DFT results

BeZnSe2 [P-4m2, no. 115] by RPA@r2SCAN → enthalpy of mixing ΔH_mix from the F-43m end members ZnSe and BeSe 33.12 meV per atom